| crystal | symmetry | system | functional | computed smallest direct gap [eV] |
|---|---|---|---|---|
| (010) ZnBeS2 surface | Pmn21, no. 31 | thickness t = 7.2 Å | HSE12s | 4.162 |
| Zn5S4Te | I-4 | (100) surface, 8.7 Å film | HSE06 | 2.789 |